First-principles data

[r2SCAN] In2O3 (Ia-3) with Mo on 3.12% of the In sites (9.5×10²⁰ cm⁻³), periodic array of neutral dopants, site beside 6 O, at the undoped r2SCAN lattice, site symmetry -3, no spin-orbit coupling (remark: not checked against measurements; another form is close in energy, and other methods may prefer it; dopant states pin the Fermi level, so the carrier count is an estimate): mean energy of the minority-spin Mo d level in the conduction band (above the valence band edge) = 4.92 eV, bottom of the minority-spin Mo d level in the conduction band (above the valence band edge) = 4.65 eV, top of the minority-spin Mo d level in the conduction band (above the valence band edge) = 5.22 eV, filling of the minority-spin Mo d level in the conduction band = 0.0 %, share on Mo of the minority-spin Mo d level in the conduction band = 55 %